Computed values

Bi diffusion by exchange with a vacancy in tetragonal titanium trialuminide in I4/mmm, #139 (substitutional on the Al site, paired with V_Al) was studied in r2SCAN meta-GGA, where its Bi magnetic moment in the lowest-energy configuration equals 0 μ_B, its relaxation volume Ω_rel of the lowest-energy state equals 8.2 Å³, its shortest Bi-Al distance in the lowest-energy state equals 2.80 angstrom and its shortest Bi-Ti distance in the lowest-energy state equals 2.86 angstrom.